Calculated properties

With HSE03, we obtain for a (100) slab of KMnCl$_{3}$ (potassium manganese chloride) (space group P4/mbm) (3.4 Å thick layer) (remark: not the ground state) an E$_{vac}$ − E$_{VBM}$ of 6.02 eV.
Calculations on the RbCsBr$_{2}$F$_{2}$(100) surface (space group I4mm) (8.3 Å thick layer) with HISS yield an E$_{vac}$ − E$_{VBM}$ of 5.99 eV.